## gas-phase reaction AlH(CH3)2 → Al(CH2)(CH3) + H2
transition-state theory on ωB97M-V//PBE0-D3(BJ) with Lindemann falloff results
remark: this method missed its lab check on main-group rates
log10 k(T, p) in s⁻¹ for T = 300 °C, p = 100 Pa, bath gas N2: -14.2

## inward diffusion of N at the Mo(110) surface, the most weakly bound atom of an adsorbed layer of 5.3 N atoms/nm² (3 per cell), with the others left on the surface, from its most stable site on the surface to that up to 2.15 Å deep
BEEF-vdW + harmonic transition-state theory on rescaled rev-vdW-DF2 geometries and vibrations results
remark: not checked against measurements
log₁₀[k(200 °C)/s⁻¹]: -11.2
log₁₀[k(300 °C)/s⁻¹]: -7.0
log₁₀[k(400 °C)/s⁻¹]: -4.0

## ZrSiO4 (amorphous), reaction Zr-O + H2O → Zr-OH + H-O of one molecule with one Zr-O bond, at one 2.02 Å bond selected for low product energy, attacked Zr coordinated by 6 O, leaving O by 3 Zr, Zr–O–Zr angles of 92° and 159° to the breaking bond
transition-state theory on r2SCAN+rVV10 results
remark: not checked against measurements; a learned potential made the glass; other bonds change too; the search is unsure in glasses with a metal; includes the molecule's move from another atom, where it may react more easily; rough, as the saddle's unstable mode wasn't resolved; the attacked bond doesn't fully break; a higher saddle may lie on the way; no tunnelling or back reaction
intrinsic rate constant at 400 °C with the molecule in place at the bond (log10 of the value in s⁻¹): -1.2
intrinsic rate constant at 900 °C with the molecule in place at the bond (log10 of the value in s⁻¹): 4.6

## F out-diffusion at the Si-terminated C54-TiSi2(111) surface, axes a < b < c, the most weakly bound atom of an adsorbed layer of 10.3 F atoms/nm² (7 per cell), with the others left on the surface, from its most stable site 2.15 to 4.3 Å deep to that up to 2.15 Å deep
r2SCAN+rVV10 + harmonic transition-state theory on rescaled rev-vdW-DF2 geometries and vibrations results
remark: not checked against measurements; the clean surface is partly reconstructed; the layer reconstructs the surface, and other reconstructions may be lower; metastable, as a structure with a displaced host atom lies lower; the saddle leads to a state with a displaced host atom
log₁₀[k(200 °C)/s⁻¹]: 10.3
log₁₀[k(300 °C)/s⁻¹]: 10.7
log₁₀[k(400 °C)/s⁻¹]: 11.1

## N diffusing outward at the Cu(100) surface, nitrogen at 1.7 atoms per nm², moving from its lowest energy minimum at depths of 2.15 to 4.3 Å to its lowest at depths up to 2.15 Å
rev-vdW-DF2 + harmonic transition-state theory results
log₁₀[k(200 °C)/s⁻¹]: 3.5
log₁₀[k(300 °C)/s⁻¹]: 5.1
log₁₀[k(400 °C)/s⁻¹]: 6.3

## inward diffusion of H at the Si-terminated TaSi2(10-12) surface, 1.0 H atoms/nm², from its most stable site on the surface to that up to 2.15 Å deep, no tunneling
rev-vdW-DF2 + harmonic transition-state theory results
remark: not checked against measurements
log₁₀[k(200 °C)/s⁻¹]: 2.6
log₁₀[k(300 °C)/s⁻¹]: 4.4
log₁₀[k(400 °C)/s⁻¹]: 5.7

## glassy phosphosilicate network of composition Si32P4O74 with 0.125 P atoms per Si, reaction P-O + NH3 → P-NH2 + H-O of one molecule with one P-O bond, at a representative 1.57 Å P–O bond, attacked P coordinated by 4 O, leaving O by 1 P and 1 Si, P–O–Si angle 134°
transition-state theory on r2SCAN+rVV10 results
remark: not checked against measurements; the glass is a bond-switching model; may be several orders of magnitude too high; the highest of 2 saddles; the H passes by way of another atom; a higher saddle may lie on the way; no tunnelling or back reaction
intrinsic rate constant at 25 °C with the molecule in place at the bond (log10 of the value in s⁻¹): -19.0
log10 of the reaction rate per bond in s⁻¹ at 25 °C, in equilibrium with the gas at 1 bar: -19.1

## a-SiBCN containing 8 at.% H (Si28B24N54C8H10 cell), reaction B-C + H2 → B-H + H-C of one molecule with one B-C bond, one 1.72 Å bond chosen for a low-energy saddle point, first shell 1 N + 2 C around the attacked B and 4 B around the leaving C, whose remaining bonds make angles of 87°, 109° and 119° with that bond
transition-state theory on r2SCAN+rVV10 results
remark: not checked against measurements; the glass is a bond-switching model; other bonds change too; this glass's gap and easiest reactions may be those of defects; no tunnelling or back reaction
intrinsic rate constant at 400 °C with the molecule in place at the bond (log10 of the value in s⁻¹): 4.5
log10 of the reaction rate per bond in s⁻¹ at 400 °C, in equilibrium with the gas at 1 bar: 2.2
intrinsic rate constant at 900 °C with the molecule in place at the bond (log10 of the value in s⁻¹): 6.4
log10 of the reaction rate per bond in s⁻¹ at 900 °C, in equilibrium with the gas at 1 bar: 4.0